DFT results

| Compound | Space group | Case | Functional | Result |
|---|---|---|---|---|
| Na₂Al₂As₃ | P2₁/c, monoclinic | +2.4% biaxial strain in the (010) plane, other dimensions held | hybrid DFT (HSE06) | theoretical minimum direct band gap 1.901 eV; strain-induced change in total energy 6.472 meV atom⁻¹; avg. in-plane stress (+ = tension) 1.738 GPa |
| CaGdIrPt | Amm2, orthorhombic | - | PBEsol+SOC | maximum local spin moment 6.751 Bohr magnetons; largest magnitude of the atomic orbital moment μ_L 0.051 Bohr magnetons |